DFT results

1. Mo2RhPt [#65]: DFT-r2SCAN density of states N(E) averaged over approximately EF ± 0.2 eV 0.677 states/eV per atom, mean Fermi speed 4.926 10⁵ m/s
2. Zr3Pd4In2 [#164], external pressure of 9 GPa: r²SCAN+SOC density of states N(E) averaged over approximately EF ± 0.2 eV 0.473 states/eV per atom